DFT results

compound & space group & system & method & remark & result \\
\hline
TaNbVN3 & P3m1 & C substituting for N (next to 3 Nb and 3 Ta), 16.7% C & revTPSS & - & average DOS within approximately ±0.4 eV of the Fermi level 0.326 states/eV per atom \\
Ca2Pt3PdAl4 & P-4m2 & - & HSE & - & average DOS within approximately ±0.4 eV of the Fermi level 0.387 states/eV per atom \\
Pd$_5$CuAs & P4/mmm & - & GGA-PBEsol & - & average DOS within approximately ±0.4 eV of the Fermi level 0.652 states/eV per atom \\
V$_5$W$_4$ & I4/mmm & Mo substituting for vanadium (Mo$_\text{V}$) (8-fold site), 1/15 substitution & HSE & - & average DOS within approximately ±0.4 eV of the Fermi level 0.788 states/eV per atom \\
RhCoPd$_2$As$_2$ & P$\bar{4}$m2 & - & WC & - & average DOS within approximately ±0.4 eV of the Fermi level 0.269 states/eV per atom \\
Y$_3$AsS$_2$ & Immm & neutral B interstitial (B$_\text{i}$), supercell of 30 atoms & r²SCAN & - & average DOS within approximately ±0.4 eV of the Fermi level 0.345 states/eV per atom \\
CaTi$_2$IrO$_8$ & Cmmm & - & r²SCAN & - & average DOS within approximately ±0.4 eV of the Fermi level 0.407 states/eV per atom \\
NbMoSe2Te2 & P-6m2 & Ta substituting for Nb, 1 in 4 & rev-vdW-DF2 & doubtful: the cells may differ in a second way, such as a distortion that only some of them made, so their differences needn't come from the stated change & average DOS within approximately ±0.4 eV of the Fermi level 0.593 states/eV per atom \\
Zr$_6$CuBi$_2$ & P$\bar{6}$2m & Pb substituting for Bi (PbBi), 25% Pb-doped & GGA-PBEsol & - & average DOS within approximately ±0.4 eV of the Fermi level 0.901 states/eV per atom \\
L12-ordered CoPt$_3$ & - & Cr substituting for Co (CrCo), 1/8 substitution & WC & - & average DOS within approximately ±0.4 eV of the Fermi level 1.340 states/eV per atom; near-E$_F$ spin polarization -34.96 %; largest local spin magnetic moment μ$_{spin}$ 2.404 Bohr magnetons \\
Si$_4$C$_3$Ge & Pmn2$_1$ & neutral vacancy on the Ge sublattice (VGe), supercell of 32 atoms & HSE12s & - & average DOS within approximately ±0.4 eV of the Fermi level 0.096 states/eV per atom \\
Ti$_2$NbB$_4$ & Immm & neutral vacancy on the B sublattice (VB) (3-fold site), supercell of 35 atoms & HISS & - & average DOS within approximately ±0.4 eV of the Fermi level 0.225 states/eV per atom \\